Crystal	Symmetry	Method	Formation energy [eV per atom]
Y2O2(O2)	C2/m, no. 12	r2SCAN+rVV10	-3.10